First-principles data

[DLPNO-CCSD(T)/CBS//B3LYP-D4 plus ωB97M-V/SMD solvation] the aqueous cleavage of the B-F bond of [B(OH)F2-F]⁻ by water (helped by HF), 3 further explicit waters, etchant at 1 mol/L, dissociative path (remark: this method missed its lab check; rough, as its top isn't a saddle): Gibbs energy barrier at 25 °C (largest rise from the reactants or any minimum reached first) = 86.3 kJ/mol, log10 of the Eyring rate per bond in s⁻¹ (25 °C, 1 mol/L of etchant) = -2.3
[ωB97M-V/SMD//B3LYP-D4] aqueous-phase Si–O bond scission by H₃PO₄ in the Si model cluster SiH₂(SiH₃)-OH, 3 added explicit waters, c(etchant) = 1 mol/L, along the associative path (remark: this method missed its lab check): Gibbs energy barrier at 25 °C (largest rise from the reactants or any minimum reached first) = 52.8 kJ/mol, log10 of the Eyring rate per bond in s⁻¹ (25 °C, 1 mol/L of etchant) = 3.5, log10 of the second-order Eyring rate constant per bond in L mol⁻¹ s⁻¹ (25 °C, dilute limit) = 3.5
[PBE0-D3(BJ)/SMD//B3LYP-D4] SiF₃-OSi(NH₂)₃ + OH⁻ reaction in water (Si–O cleavage, silicon oxynitride cluster model), 3 additional explicit water molecules, 1 M etchant, associative pathway, not the lowest path found (remark: this method missed its lab check): Gibbs energy barrier at 25 °C (largest rise from the reactants or any minimum reached first) = 62.8 kJ/mol
[ωB97M-V/C-PCM//B3LYP-D4] hydrolysis of the Si-Si bond in Si(SiH₃)₂(OH)-SiH₃ (a cluster model of silicon) in aqueous solution, 6 additional explicit water molecules, pure water, associative mechanism (remark: this method missed its lab check): Gibbs energy barrier at 25 °C (largest rise from the reactants or any minimum reached first) = 102.9 kJ/mol, log10 of the Eyring rate per bond in s⁻¹ (25 °C, in pure water) = -5.2
[ωB97M-V/SMD//B3LYP-D4] Si–O scission (cluster: Si(CH₃)₂F-OSiH₃, model for: low-k OSG, etchant: aq. OH⁻), 3 added explicit waters, c(etchant) = 1 mol/L, along the associative path (remark: this method missed its lab check): Gibbs energy barrier at 25 °C (largest rise from the reactants or any minimum reached first) = 49.1 kJ/mol, log10 of the Eyring rate per bond in s⁻¹ (25 °C, 1 mol/L of etchant) = 4.2, log10 of the second-order Eyring rate constant per bond in L mol⁻¹ s⁻¹ (25 °C, dilute limit) = 4.2
[LC-ωPBE-D3(BJ)/SMD//B3LYP-D4] Si–Si bond cleavage in the silicon cluster model Si(SiH₃)F₂-SiH₃ by HF and H₃O⁺ in aqueous solution, associative reaction path, 1 M etchant as a preformed complex, 3 added explicit waters (remark: this method missed its lab check): Gibbs energy barrier at 25 °C (largest rise from the reactants or any minimum reached first) = 125.5 kJ/mol, log10 of the Eyring rate per bond in s⁻¹ (25 °C, 1 mol/L of preassociated etchant) = -9.2
[ωB97M-V/C-PCM//B3LYP-D4] the aqueous cleavage of the Hf-O bond of Hf(OH)3-OHf(OH)3 (a cluster model of HfO2) by HBr, 3 further explicit waters, etchant at 1 mol/L, its parts already together, a path on which the metal first binds the new group (remark: this method missed its lab check; the metal has fewer neighbors than in many solids, so may react far more easily than its film; the metal may hold too few waters; ωB97M-V's barriers on metals are below measured ones; forms with a further bridge, which can be much lower, were left out): Gibbs energy barrier at 25 °C (largest rise from the reactants or any minimum reached first) = 62.1 kJ/mol, log10 of the Eyring rate per bond in s⁻¹ (25 °C, 1 mol/L of preassociated etchant) = 1.9
[LC-ωPBE-D3(BJ)/SMD//B3LYP-D4] aqueous-phase Si–N bond breaking by HF in silicon nitride modeled by the Si(NH₂)(OH)₂-N(SiH₃)₂ cluster, 3 additional explicit water molecules, 1 M etchant, associative pathway, not the lowest path found (remark: this method missed its lab check; ωB97M-V's Si-N barriers are far below those from measured etch rates): Gibbs energy barrier at 25 °C (largest rise from the reactants or any minimum reached first) = 74.0 kJ/mol
[PBE0-D3(BJ)/SMD//B3LYP-D4] F⁻ attack on the germanium model cluster GeH₂(OH)-GeH₃ with Ge–Ge bond rupture in aqueous solution, 3 added explicit waters, c(etchant) = 1 mol/L, along the associative path (remark: this method missed its lab check; ωB97M-V's barriers for Ge and SiGe are far above those from measured etch rates): Gibbs energy barrier at 25 °C (largest rise from the reactants or any minimum reached first) = 127.7 kJ/mol, log10 of the Eyring rate per bond in s⁻¹ (25 °C, 1 mol/L of etchant) = -9.6
[LC-ωPBE-D3(BJ)/SMD//B3LYP-D4] the aqueous cleavage of the Nb-N bond of NbO(OH)2-NHNbO(OH)2 (a cluster model of the oxidised surface of a nitride of Nb) by HF, 3 further explicit waters, etchant at 1 mol/L, a path on which the metal first binds the new group (remark: this method missed its lab check; the metal has fewer neighbors than in many solids, so may react far more easily than its film; the metal may hold too few waters; ωB97M-V's barriers on metals are below measured ones; forms with a further bridge, which can be much lower, were left out): Gibbs energy barrier at 25 °C (largest rise from the reactants or any minimum reached first) = 43.6 kJ/mol, log10 of the Eyring rate per bond in s⁻¹ (25 °C, 1 mol/L of etchant) = 5.2
[PBE0-D3(BJ)/SMD//B3LYP-D4] Ge cluster model Ge(GeH₃)₃-GeH₃ undergoing Ge-Ge oxidation by HO₂⁻ in water, 3 extra explicit H2O, [etchant] = 1 M, one-step oxidation, not the lowest path found (remark: this method missed its lab check; ωB97M-V's barriers for Ge and SiGe are far above those from measured etch rates): Gibbs energy barrier at 25 °C (largest rise from the reactants or any minimum reached first) = 107.5 kJ/mol
[ωB97M-V/C-PCM//B3LYP-D4] scission of the Si-N bond of Si(NH₂)₂(OH)-NHSiH₃ (a Si3N4 model cluster) by H₂F₃⁻ in aqueous solution, 3 additional explicit water molecules, 1 M etchant, associative pathway, not the lowest path found (remark: this method missed its lab check; ωB97M-V's Si-N barriers are far below those from measured etch rates): Gibbs energy barrier at 25 °C (largest rise from the reactants or any minimum reached first) = 57.2 kJ/mol